First-principles data

When rhombohedral InAlO3 (space group R32, no. 155) is calculated with DFT (PBEsol) (remark: doubtful: it includes the strain energy of another functional's geometry), the E_f is -2.31 eV per atom.